First-principles data

r2SCAN meta-GGA gives MgNiGaO4 [Imma, orthorhombic] (ε_biax = +1% in the (100) plane, all other strains zero) a mean nearest-neighbour distance of 1.905 angstrom, a minimum first-shell coordination distance d_min of Mg of 2.039 angstrom and a distance from Mg to its farthest first-shell neighbor of 2.051 angstrom.
r2SCAN meta-GGA predicts that CaCuO2 [P4/mmm, tetragonal] (+5.4% shear, axes [001] and [100]) has a mean nearest-neighbour distance of 2.043 angstrom, a minimum first-shell coordination distance d_min of Ca of 2.419 angstrom and a distance from Ca to its farthest first-shell neighbor of 2.551 angstrom.
DFT (PBEsol) predicts that CoPd4Ni2Ag [P4mm] (on the lattice of CoPd4Ni2Cu) has a mean nearest-neighbour distance of 2.553 angstrom and a mean Ag-site bond distance (CN = 12) of 2.743 angstrom.
DFT (PBEsol) predicts that Ti2FeIr2PdZnGa [I212121, orthorhombic] ([100] axis strained by +2.4%, remaining dimensions unchanged) has a mean nearest-neighbour distance of 2.598 angstrom, a minimum first-shell coordination distance d_min of Zn of 2.609 angstrom and a distance from Zn to its farthest first-shell neighbor of 3.358 angstrom.
HSE06 hybrid DFT gives AgGaS2 [R3m] (on the lattice of AgAlS2) a mean nearest-neighbour distance of 2.416 angstrom and a mean Ga-site bond distance (CN = 6) of 2.438 angstrom.
r2SCAN meta-GGA gives Ag7In [Fmmm, orthorhombic] (with the lattice vectors of Ag7Al) a mean nearest-neighbour distance of 2.860 angstrom and a mean In-site bond distance (CN = 12) of 2.892 angstrom.
HSE06+D3 gives alpha-carbon monoxide [P213, cubic] ([001] axis strained by -3.6%, remaining dimensions unchanged) a mean nearest-neighbour distance of 1.131 angstrom, a minimum first-shell coordination distance d_min of O of 1.131 angstrom and a distance from O to its farthest first-shell neighbor of 1.131 angstrom.
r2SCAN meta-GGA predicts that MoRh2Pt [Pmm2, orthorhombic] ([010] axis strained by +2.25%, remaining dimensions unchanged) has a mean nearest-neighbour distance of 2.721 angstrom, a minimum first-shell coordination distance d_min of Mo of 2.709 angstrom and a distance from Mo to its farthest first-shell neighbor of 2.786 angstrom.